First-principles data

Rh₄Mn₄Zr₃HfGe₄ [No. 215] by LC-ωPBE (remark: doubtful: it includes the strain energy of another functional's geometry) -> mixing energy relative to ZrMnRhGe and HfMnRhGe in the F4̄3m structure -0.340 meV atom⁻¹
Rh₂Mn₂ZrHfGe₂ [No. 115] by SOGGA11 (remark: doubtful: it includes the strain energy of another functional's geometry) -> mixing energy relative to ZrMnRhGe and HfMnRhGe in the F4̄3m structure -0.667 meV atom⁻¹